r2SCAN gives AlPdSrSi₂ (#119) a C11 of 162 GPa, a C12 of 51.7 GPa, a C13 of 58.4 GPa, a C33 of 187 GPa, a C44 of 64.8 GPa and a C66 of 42.7 GPa. r2SCAN+rVV10 shifted to the HSE06 gap gives Au₂Cu₂Se₇ (#2) a static refractive index n(0) of 3.71, an ε_∞ of 13.7, a refractive index at a wavelength of 589 nm of 3.41, an optical birefringence (λ → ∞) of 1.204, an optical anisotropy Δn (589 nm) of 1.600 and a direct absorption onset at α = 1 μm⁻¹ of 1.14 eV. r2SCAN+U gives CoCd₃Ca₃O₈ (#166) a largest sphere-integrated spin magnetic moment of 1.17 Bohr magnetons. r2SCAN gives HfPdCuSi2 (I-4m2) an enthalpy of formation of -0.6 eV/atom. r2SCAN gives Zn₄Mg₇Ca₃ (#12) an enthalpy of formation of -0.1 eV/atom. r2SCAN+rVV10 predicts that Np₃TlLi₂Se₆ (#12) has an EFG tensor eigenvalue V_zz for Li of 0.016 ×10²¹ V/m², an electric field gradient asymmetry η at the lithium nucleus of 0.45, a Li NQCC (absolute value) of 0.015 MHz, a maximum lithium nuclear quadrupole resonance (NQR) frequency of 0.008 MHz, an EFG tensor eigenvalue V_zz for Tl of -2.18 ×10²¹ V/m² and an electric field gradient asymmetry η at the thallium nucleus of 0.03. r2SCAN gives ZnY₂B₂ (#65) a shortest B–B distance of 1.73 angstrom, a NN Y–B separation of 2.66 angstrom and a NN Y–Zn separation of 3.09 angstrom. r2SCAN gives SnRu₂Sc₃ (#123) a NN Sc–Ru separation of 2.74 angstrom and a NN Sc–Sn separation of 3.05 angstrom.